{"compound": "ZrTa5C6", "space_group": "C2/m", "system": "isolated Br impurity", "method": "DFT (r2SCAN)", "enthalpy of solution of Br substituting for C [eV]": 4.41, "solution energy of Br on the C site at saturation [eV]": 6.05, "volume change per Br atom substituting for C [Å³]": 16.1}